Calculated properties

crystal & system & method & remark & Φ (with adsorbate) [eV] \\
\hline
clean (100) facet of the cubic polymorph of TaN (distorted structure) & intact adsorbed Ta(NMe2)5, areal coverage of 0.65 per square nanometer & r2SCAN on r2SCAN+rVV10 geometries & the thin slab distorts; the surface is metastable, as it has a lower form; partly dissociated, with a bond stretched by over 18% & 2.64 \\
Ru(0001) with one hcp-bound O atom per four top-layer Ru atoms (2×2 periodicity) & reacted SiH2(NHtBu)2 (split into C8H20N2Si (on O and Ru) and 2 × H (on Ru)), areal coverage of 0.57 per square nanometer & r2SCAN on r2SCAN+rVV10 geometries & other products may be lower & 4.38 \\
bare Co(0001) & intact adsorbed SiH2I2, coverage 1.19 per nm² & r2SCAN on r2SCAN+rVV10 geometries & at best metastable, as a reacted form is lower & 3.60 \\
bare Pd(111) surface & adsorbed atomic O, areal coverage of 0.95 per square nanometer & r2SCAN on r2SCAN+rVV10 geometries & - & 5.40 \\